First-principles data

BeMnSbCl (No. 8) was studied in LDA, where its net spin moment equals 0.00 μ_B/atom. Fe3Co2Ni (P4/mmm) (-3.6% biaxial strain in the (001) plane) was studied in AM05, where its net spin moment equals 2.03 μ_B/atom.